Calculations on orthorhombic PtNO2F6 [Cmmm] (at p = 8 GPa) with r2SCAN+D3(BJ) yield a distance from oxygen to the furthest atom in its first coordination sphere of 1.129 Å and a ΔV/V of -14.63 %.